Calculated properties

[HSE06] Si dangling bond back-bonded to three O atoms near the interface of SiO₂ on Si₀.₅Ge₀.₅(001) strained to Si, 3.6 Å into the amorphous SiO2 from interface 2, total charge 0, reaction: Si-H + HF → Si-F + H2 (remark: one path at one site in one model; the reactants have a lower arrangement; not checked against measurements): E_IS − [E(neutral passivated site) + E(HF, gas)] = 0.23 eV
[B2GP-PLYP-D3(BJ)//ωB97X-D3(BJ)] gas-phase dissociative ionization e⁻ + Hf(OMe)3(OSiMe3) → Hf(OMe)2(OSiMe3) + OCH3⁺ (rearranged) + 2 e⁻ (remark: not checked against measurements): 0 K thermochemical limit for the reaction = 12.39 eV
[rev-vdW-DF2] AlH(CH3)Cl adsorbed on Al-terminated Ni2Al3(10-11): shortest bond from adsorbate Al to surface Al = 2.54 Å, minimum bond length from adsorbed-species chlorine to surface aluminum = 2.40 Å, minimum bond length from adsorbed-species hydrogen to surface aluminum = 1.74 Å, d_Al–C of the adsorbed species = 1.96 Å, d_C–H of the adsorbed species = 1.10 Å, d_Al–Cl of the adsorbed species = 2.37 Å
[PBEsol on HSE06 geometries] beta-Ga₂O₃, Mg_Ga–Hf_Ga pair, charge +1, spin 1/2, on the Ga site with 6 O at a mean 2.00 Å and the Ga site with 6 O at a mean 2.00 Å, about C1 symmetry, nucleus: Ga with 6 O at 1.93 to 2.09 Å, 2.09 Å from the atom with the most spin (remark: the isotropic part lacks core polarization): gallium-69 contact hyperfine constant = -40.0 MHz, dipolar hyperfine coupling T(⁶⁹Ga) (A∥ = A_iso + 2T) = -0.39 MHz
[ωB97M-V/SMD//B3LYP-D4] first transition state for hydrolysis of the Si-Ge bond of the SiGe cluster model Si(OH)₃-Ge(SiH₃)₃ in aqueous solution, 3 further explicit waters, in pure water, associative path; at this point: Si-O forms: Wiberg bond order between the central Si and the leaving Ge = 0.85, net atomic charge of the silicon centre from intrinsic atomic orbitals = 1.59 e, IAO atomic charge on the departing Ge atom = -0.37 e, Wiberg bond order of the Si–O bond being formed = 0.21
[HISS] dangling bond of N3≡Ga• type near the SiO₂ interface with both polar faces of Al₀.₂₅Ga₀.₇₅N, 0.6 Å into the Al0.25Ga0.75N from interface 1, the metal face, (0001), of Al0.25Ga0.75N against SiO2, total charge 0, reaction: among the atoms of Ga-H + H2O, a step that breaks Ga-H, Ga-O and O-H and forms Al-O, Ga-O and H-H (remark: one path at one site in one model; a more direct path may be much lower; may include a change elsewhere in the stack; not checked against measurements): transition-state energy relative to the isolated neutral passivated site and gas-phase H₂O = -0.16 eV
[RPBE//rev-vdW-DF2] reaction Ni(acac)2* → Ni(CH3C(O)CHC(CH2)O)(acac)* + H* on Ni/Si-terminated NiSi(111) precovered with 3.9 I per nm², 1.54 nm² cell, acac: acetylacetonate (remark: the reactant is unbound in this method, so this means little): transition-state energy relative to the adsorbed reactant = 1.54 eV
[r2SCAN+rVV10] orthorhombic (Pca2_1) Hf₀.₅Zr₀.₅O₂(001) ferroelectric capacitor with Ta-terminated TaN(111) electrodes at zero bias, 8 cation planes thick, ordered alloy, rock-salt TaN strained to fit the film, abrupt single-domain model, polarization counted from cubic fluorite, with 1/2 O removed and 1/2 F added for each outermost cation at its top interface, polarized away from the top interface (remark: not checked against measurements; an electrode reconstructed in the reference capacitor): change in electron barrier height at the top interface relative to the stoichiometric interface = 0.19 eV
[PBEsol] hydroxylated (101) face of α-cristobalite SiO₂ with 4.9 OH nm⁻² present as single silanols, band of the rock of CH3 bonded to N (the highest in wavenumber of 3 such; 3 modes per cell) at the reacting site after the step O-H* + Mo(NMe2)4 → O-Mo(NMe2)3* + HNMe2, A_cell = 1.6 nm² (remark: such values missed their lab check in r2SCAN+rVV10; the product may have lower forms): intensity-weighted band centre (harmonic) = 1206 cm-1
[rev-vdW-DF2] reaction IrO(MeCp)* → IrO* + (MeCp)* on Ir(100) (remark: this method missed its lab check; an adsorbate's ring lies on the surface, and has nearly left its metal): transition-state energy relative to the adsorbed reactant = 0.22 eV
[PBEsol] hydroxylated alpha-Al₂O₃ (0001) carrying 15.3 × 10¹⁴ bridging OH/cm², band of the bend of OH bonded to two Al (the 4th highest in wavenumber of 4 such; one mode per cell) at the reacting site after the step O-H* + MoCl5 → O-MoCl4* + HCl, A_cell = 1.4 nm² (remark: not checked against measurements; the product may have lower forms): I_IR per cell (E ⊥ surface) = 16 km/mol
[rev-vdW-DF2 with spin-orbit coupling] bilayer of GaSe-type Ga2SSe (S-Ga-Ga-Se from the bottom) on HfS2 in AbC AccA stacking, bottom-up stacking notation, uppercase anions, strained into a commensurate 1×1 cell (remark: not checked against measurements): E_v(Γ) vs. top-surface vacuum level = -5.940 eV, wavefunction weight on layer 1 from the bottom at the valence band edge E_v = 0.00 %, wavefunction weight on layer 2 from the bottom at the valence band edge E_v = 100 %, CBM energy at the M point referenced to the top-surface vacuum level = -5.049 eV, fraction of the CBM probability density in layer 1 from the bottom = 99 %, fraction of the CBM probability density in layer 2 from the bottom = 1 %
[r2SCAN+rVV10//rev-vdW-DF2] CH₃CH₂I adsorbed on the (111) face of rhodium with an existing adlayer of 1.9 EtCp/nm², lateral cell area: 1.57 nm² (remark: the same calculation in rev-vdW-DF2 missed its lab check on clean surfaces; the slab's lower magnetic state isn't used): ΔE_ads (negative for stable adsorption) = -1.28 eV
[HSE06 on r2SCAN geometries] AlSb (F-43m) with O on 6.25% of the Sb sites (1.1×10²¹ cm⁻³), periodic array of neutral dopants, at the undoped r2SCAN+rVV10 lattice, site symmetry 3m, no spin-orbit coupling (remark: not checked against measurements): computed band center of the lowest spin-majority impurity band in the band gap, measured from the valence band maximum = 0.46 eV, computed bottom of the lowest-lying majority-spin impurity band within the bandgap, relative to the VBM = 0.11 eV, computed E_IB,top − E_VBM for the lowest majority-spin in-gap impurity band = 0.55 eV, fractional occupation of the lowest-energy majority-spin impurity band in the gap = 100 %, localisation on the O atom of the lowest majority-spin in-gap impurity band = 7 %, share of the lowest majority-spin impurity band in the gap residing on O's neighboring atoms = 27 %
[PBE0-D3(BJ) on r2SCAN+rVV10 geometries] La₂Hf₂O₇ glass, reaction Hf-O + H2 → Hf-H + H-O of one molecule with one Hf-O bond, lowest of all such bonds tested (remark: barely checked against measurements; a learned potential made the glass; probably about 0.2 eV too low, to judge by coupled cluster on molecules; the search is unsure in glasses with a metal; the molecule may have easier ways to react; the energy may include a settling of the glass): relative TS energy ΔE_TS (w.r.t. the gas-phase reactant and guest-free glass) = 0.50 eV
[RPBE//rev-vdW-DF2] the reaction MoCp(CO)2(NO)* → Mo(cyclo[CCHCHCHCH])(CO)2(NO)* + H* on Mo(110) precovered with 4.6 NH per nm², 1.75 nm² cell (remark: an adsorbed state may be short-lived; the barrier may be far too high, as the path may not begin at the reactant's lowest pose): transition-state energy relative to the adsorbed reactant = 1.18 eV